gaseous tris(N,N'-diisopropylformamidinato)indium (In(iPr-fmd)3), In atom (bonded to 6 N), gas phase, single molecule by r²SCAN+rVV10 → shortest In-N bond distance 2.25 Å, maximum In–N bond length 2.27 Å